DFT results

SnW2S4Se2 (space group P1, No. 1), Te incorporated on the S sublattice (site 4 of 4), 1 out of 16 by rev-vdW-DF2 (remark: doubtful: it includes the strain energy of another functional's geometry) -> substitutional energy 1.0 eV